{"formula": "trigonal Nb₂C (niobium subcarbide)", "sg": "P3̄m1", "case": "single tellurium impurity atom", "xc": "r2SCAN meta-GGA", "Nb-site substitutional solution enthalpy of Te [eV]": 3.35, "ΔH_sol(Te on Nb site) at saturation [eV]": 4.14, "Te_Nb defect relaxation volume ΔV_rel [Å^3]": 6.0, "binding energy E_bind of the Te–vacancy pair (Te on the Nb sublattice) [eV]": 1.93}